Calculated properties

Compound; Space group; Case; Method; Formation enthalpy [eV]
W2SSe3; P3m1; neutral Se vacancy (site 1 of 3), 24-atom cell, from the pure elements; PBE+D3(BJ); 3.06